First-principles data

1. Al2Ni8P in Immm, uniaxially strained by +1.2% along [100]: r²SCAN volume 11 Å³ per atom
2. MgTi3C in Pm-3m, on the lattice of MgZr3C: WC density of states within about 0.2 eV of the Fermi energy 0.796 states/eV per atom